Simulation summary

With RPBE//rev-vdW-DF2, we obtain for the reaction Ir(hfac)(CO)2* → Ir(CO)2* + hfac* on Ir(111) precovered with 4.3 C2H5 per nm² (1.61 nm² cell, hfac: hexafluoroacetylacetonate) (remark: the barrier may be too high, as the path starts above the reactants' lowest state; the reactant is unbound in this method, so this means little) a transition-state energy relative to the adsorbed reactant of 3.01 eV.
With optB88-vdW//rev-vdW-DF2, we obtain for H scission step AlH3(N(CH3)3)* → AlH2(N(CH3)3)* + H* on the Al/Ru termination of RuAl(110) (remark: the same calculation in rev-vdW-DF2 missed its lab check; it probably has a faster way to split) a transition-state energy relative to the adsorbed reactant of 0.09 eV and a saddle-point energy with respect to the gaseous reactant of -3.49 eV.
Calculations on the reaction HCOOH* → HCOO* + H* on Ru(0001) precovered with 2.9 CH2CHCH2 per nm² (1.02 nm² cell) with RPBE//rev-vdW-DF2 yield a transition-state energy relative to the adsorbed reactant of 0.14 eV, a reverse activation energy relative to the separately adsorbed products of 1.10 eV and a ΔE_a,app (covered − clean), with gas-phase reference states of -0.02 eV.
With rev-vdW-DF2, we obtain for the decomposition of surface-bound HCHO to surface-bound CH2 and O on Rh(111) with 9.9 coadsorbed CO per nm² (surface cell area 1.01 nm²) (remark: this method missed its lab check on clean surfaces' barriers) a transition-state energy relative to the adsorbed reactant of 1.50 eV, a reverse activation energy relative to the separately adsorbed products of 1.13 eV, a saddle-point energy with respect to the gaseous reactant of 0.72 eV and a ΔE_a,app (covered − clean), with gas-phase reference states of 0.75 eV.
Calculations on the reaction chd* → cyclo[CH2CHCHCHCHCH]* + H* on Mo(110) precovered with 3.6 N(CH3)2 per nm² (1.12 nm² cell, chd: 1,3-cyclohexadiene) with rev-vdW-DF2 (remark: this method missed its lab check on clean surfaces' barriers; the layer rearranges into a higher form than its reference, and a lower one may exist) yield a transition-state energy relative to the adsorbed reactant of 0.23 eV and a ΔE_a,app (covered − clean), with gas-phase reference states of 1.49 eV.
Calculations on the reaction H2* → 2 H* on Si-terminated TaSi2(10-12) precovered with 15.7 H per nm² (1.53 nm² cell) with r²SCAN+rVV10//rev-vdW-DF2 (remark: the same calculation in rev-vdW-DF2 missed its lab check on clean surfaces' barriers; the surface itself rearranges; the layer rearranges into a lower form than its reference; the layer has a lower arrangement that the search missed; counts from the reactant's rearranged layer; the search may have missed a lower arrangement of the layer; DFT didn't follow the whole path) yield a transition-state energy relative to the adsorbed reactant of 0.95 eV.
Calculations on the reaction SiH3N(CH3)2* → N(CH3)2* + SiH3* on Si-terminated CoSi2(111) precovered with 4.0 (Cp) per nm² (surface cell area 1.49 nm²) with optB88-vdW//rev-vdW-DF2 (remark: the same calculation in rev-vdW-DF2 missed its lab check on clean surfaces' barriers; an adsorbed state may be short-lived; the layer has a lower arrangement that the search missed; the barrier may be too high, as the path starts above the reactants' lowest state; the barrier may be too low, as DFT didn't follow the whole path) yield a transition-state energy relative to the adsorbed reactant of 2.56 eV.
With RPBE//rev-vdW-DF2, we obtain for the reaction Si2H6* → 2 SiH3* on Ni/Si-terminated NiSi(111) precovered with 0.6 iPr-dad per nm² (1.54 nm² cell, iPr-dad: 1,4-diisopropyl-1,4-diazabutadiene) (remark: an adsorbed state may be short-lived; the reactant is unbound in this method, so this means little) a transition-state energy relative to the adsorbed reactant of 0.59 eV.
Calculations on the reaction Ni(tmeda)Cl2* → Ni(CH3N(CH3)CH2CHN(CH3)CH3)Cl2* + H* on Al-terminated NiAl(100) (tmeda: tetramethylethylenediamine) with rev-vdW-DF2 (remark: this method missed its lab check; the barrier may be far too high, as the path may not begin at the reactant's lowest pose; it probably has a faster way to split) yield a transition-state energy relative to the adsorbed reactant of 1.49 eV and a saddle-point energy with respect to the gaseous reactant of -3.72 eV.
With rev-vdW-DF2, we obtain for the reaction TiCpCl3* → TiCpCl2* + Cl* on Si/Ti-terminated Ti5Si3(0001) (remark: this method missed its lab check; the program warned about an electronic state; the path may rise further; it probably has a faster way to split; only an estimate, as no saddle converged) a transition-state energy relative to the adsorbed reactant of 0.01 eV and a saddle-point energy with respect to the gaseous reactant of -2.56 eV.
Calculations on Si2Cl6(ads) → SiCl2SiCl3(ads) + Cl(ads) on Si-terminated PtSi(011), axes b < a < c, at an F precoverage of 5.1 nm⁻² (surface cell area 1.58 nm²) with r²SCAN+rVV10//rev-vdW-DF2 (remark: the same calculation in rev-vdW-DF2 missed its lab check on clean surfaces' barriers; the layer rearranges into a higher form than its reference, and a lower one may exist) yield a transition-state energy relative to the adsorbed reactant of 3.03 eV, a saddle-point energy with respect to the gaseous reactant of 2.51 eV and a ΔE_a,app (covered − clean), with gas-phase reference states of 2.69 eV.
Calculations on SiH3Cl(ads) → SiH3(ads) + Cl(ads) over Si-precovered (14.4 per nm²) Ru/Si-terminated RuSi(110) of the CsCl type (surface cell area 0.97 nm²) with RPBE//rev-vdW-DF2 (remark: the reactant is unbound in this method, so this means little) yield a transition-state energy relative to the adsorbed reactant of 1.06 eV.
Calculations on the reaction Hf(NH3)Cp2Cl2* → HfCp2Cl2* + NH3* on Hf/N-terminated HfN(100) with RPBE//rev-vdW-DF2 (remark: only an estimate, as no saddle converged; the top lies below the separated reactants or products) yield a transition-state energy relative to the adsorbed reactant of -0.31 eV.
Calculations on the reaction H2* → 2 H* on Al-terminated Al3Ta(110) precovered with 8.6 Cl per nm² (1.4 nm² cell) with rev-vdW-DF2 (remark: this method missed its lab check on clean surfaces' barriers; the surface itself rearranges; the layer has a lower arrangement that the search missed; may include a further rebuilding of the surface; the saddle is mainly another motion than the bond's breaking) yield a transition-state energy relative to the adsorbed reactant of 0.79 eV.
With RPBE//rev-vdW-DF2, we obtain for the step Al(C2H5)I2* → AlI2* + C2H5* on the (001) surface of η2-CuAl (b < c < a) with Al/Cu termination a transition-state energy relative to the adsorbed reactant of 0.62 eV and a saddle-point energy with respect to the gaseous reactant of -0.67 eV.
Calculations on the dissociation of adsorbed Al(CH3)3 into adsorbed Al(CH3)2 and CH3 on the Al/Sc-terminated Al3Sc(111) surface bearing 2.5 acetylacetonate (acac) per nm² (2.03 nm² cell, acac: acetylacetonate) with optB88-vdW//rev-vdW-DF2 (remark: the same calculation in rev-vdW-DF2 missed its lab check on clean surfaces' barriers; the layer rearranges into a higher form than its reference, and a lower one may exist) yield a transition-state energy relative to the adsorbed reactant of 0.60 eV, a reverse activation energy relative to the separately adsorbed products of 1.28 eV and a saddle-point energy with respect to the gaseous reactant of -0.37 eV.
Calculations on Si3H8* dissociation into SiH3SiH2SiH2* and H* on the Si-terminated (112) surface of tetragonal MoSi2 with 14.5 preadsorbed F atoms per nm² (surface cell area 1.24 nm²) with rev-vdW-DF2 (remark: this method missed its lab check on clean surfaces' barriers; the surface itself rearranges; the layer rearranges into a lower form than its reference; the layer has a lower arrangement that the search missed; the barrier may be far too high, as the path may not begin at the reactant's lowest pose; counts from the reactant's rearranged layer; the top may be too high, as its layer is in a higher form than the reactant's; may include a further rebuilding of the surface) yield a transition-state energy relative to the adsorbed reactant of 1.66 eV.
With optB88-vdW//rev-vdW-DF2, we obtain for the reaction Cu(dmap)2* → Cu(dmap)* + dmap* on Al-terminated θ-CuAl2(001) precovered with 21.9 Cu per nm² (1.83 nm² cell, dmap: 1-dimethylamino-2-propoxide) (remark: the same calculation in rev-vdW-DF2 missed its lab check on clean surfaces' barriers; the surface itself rearranges; a bond is so stretched that an adsorbate may be little more than its pieces; the layer has a lower arrangement that the search missed; the saddle has no imaginary mode on a rigid slab; the layer rearranges into a lower form than its reference; the layer is metastable) a transition-state energy relative to the adsorbed reactant of 0.33 eV.
Calculations on cyclo[C(CH3)CH2CH2CH2CH]* → cyclo[C(CH3)CH2CH2CHCH]* + H* on the Al-terminated D0_23-ZrAl3(110) surface with rev-vdW-DF2 (remark: this method missed its lab check) yield a transition-state energy relative to the adsorbed reactant of 1.03 eV and a saddle-point energy with respect to the gaseous reactant of 0.14 eV.
Calculations on the dissociation of adsorbed TiI4 into adsorbed TiI3 and I on the Si-terminated C54-TiSi2(111) surface precovered with 3.7 N(CH3)2/nm² (surface cell area 1.36 nm²) with r²SCAN+rVV10//rev-vdW-DF2 (remark: the same calculation in rev-vdW-DF2 missed its lab check on clean surfaces' barriers; the surface itself rearranges; the layer rearranges into a higher form than its reference, and a lower one may exist) yield a transition-state energy relative to the adsorbed reactant of 1.52 eV and a saddle-point energy with respect to the gaseous reactant of 0.60 eV.
With r²SCAN+rVV10//rev-vdW-DF2, we obtain for I loss from adsorbed AlI3 to give AlI2* and I* on the Al/Co termination of CoAl(110) after preadsorption of 3.3 PF3/nm² (surface cell area 0.91 nm²) (remark: the same calculation in rev-vdW-DF2 missed its lab check on clean surfaces' barriers; an adsorbed state may be short-lived; the layer rearranges into a higher form than its reference, and a lower one may exist; the slab's lower magnetic state isn't used) a transition-state energy relative to the adsorbed reactant of 0.20 eV.
Calculations on the reaction TaH2(NH2)Cp2* → TaH2Cp2* + NH2* on N-terminated ε-TaN(10-11) with RPBE//rev-vdW-DF2 (remark: the barrier may be too low, as DFT didn't follow the whole path) yield a transition-state energy relative to the adsorbed reactant of 0.57 eV.
Calculations on the reaction MoO2Br2* → MoOBr2* + O* on Si-terminated Mo3Si(110) precovered with 5.9 I per nm² (1.35 nm² cell) with optB88-vdW//rev-vdW-DF2 (remark: the same calculation in rev-vdW-DF2 missed its lab check on clean surfaces' barriers; the layer rearranges into a higher form than its reference, and a lower one may exist) yield a transition-state energy relative to the adsorbed reactant of 0.39 eV, a saddle-point energy with respect to the gaseous reactant of -0.26 eV and a ΔE_a,app (covered − clean), with gas-phase reference states of 2.33 eV.
Calculations on the reaction Cu(Cp)* → Cu* + (Cp)* on Cu(111) with optB88-vdW//rev-vdW-DF2 (remark: the same calculation in rev-vdW-DF2 missed its lab check) yield a transition-state energy relative to the adsorbed reactant of 0.52 eV.